Mo (space group #229), He_i defect, most stable site, He next to 4 Mo by r²SCAN -> vibrational energy ħω of He in the fixed host (lowest of three modes) 55 meV, vibrational energy ħω of He in the fixed host (middle of three modes) 61 meV, vibrational energy ħω of He in the fixed host (highest of three modes) 61 meV
TiSi2 (space group Fddd), He trapped at a vacancy of Si, He next to 1 Ti by r²SCAN -> vibrational energy ħω of He in the fixed host (lowest of three modes) 47 meV, vibrational energy ħω of He in the fixed host (middle of three modes) 58 meV, vibrational energy ħω of He in the fixed host (highest of three modes) 65 meV